AK13 run on C₁₈H₁₄O₂Se₂ (P-1), ε_biax = -1.5% in the (001) plane (remark: doubtful) finished: electron effective mass = 2.38 m0
DFT-LDA run on CuAuK₂Te₂ (C2/m) (remark: doubtful) finished: electron effective mass = 0.26 m0
GGA-PBEsol run on Tl5HF4 (C2/m) (remark: doubtful) finished: electron effective mass = 0.38 m0
r²SCAN run on 4H-ZnS (P6₃mc) finished: electron effective mass = 0.20 m0; vs experiment: ZnS (phase not stated): electron mass 0.28 m_e (300 K)
DFT-LDA run on RbKC2O2 (Cmcm), +3% uniaxial strain along [010] finished: electron effective mass = 0.64 m0
HSE run on Tl2HfCl4Br2 (C2/m) (remark: doubtful: two programs disagree under PBEsol) finished: electron effective mass = 1.61 m0
r²SCAN run on Cd₅SSeTe₃ (Cm) finished: electron effective mass = 0.09 m0
r²SCAN run on AlYB₂O₆ (R-3) finished: electron effective mass = 1.47 m0
DFT-LDA run on La₂GeBr₂ (P-3m1) (remark: doubtful: the gap is so narrow that the bands may be inverted) finished: electron effective mass = 0.28 m0
r2SCAN+D3(BJ) run on SeOH₂ (Pca2₁), external pressure of 1.5 GPa finished: electron effective mass = 0.39 m0
r2SCAN+rVV10 run on C4Cl6Ge2O4Ru (P21/c), at 1 GPa (remark: doubtful) finished: electron effective mass = 3.63 m0
MGGAC run on RbLiTeBr4Cl2 (C2), on the lattice of CsLiTeBr4Cl2 finished: electron effective mass = 2.12 m0
vdW-DF2 run on C₁₀H₁₈Br₂N₄S₂Sn (P-1), uniaxially strained by +1.2% along [010] (remark: doubtful: the cells may differ in a second way, such as a distortion that only some of them made, so their differences needn't come from the stated change) finished: electron effective mass = 4.07 m0
v2-sregTM run on AlWO₄ (C2/m) (remark: doubtful) finished: electron effective mass = 3.53 m0
BEEF-vdW run on TiGeO4 (I-4), +1.5% biaxial strain in the (001) plane, other dimensions held (remark: doubtful) finished: electron effective mass = 3.93 m0
GGA-PBEsol run on MgSn₂O₃ (Pmn2₁), ε_biax = -1% in the (001) plane finished: electron effective mass = 0.37 m0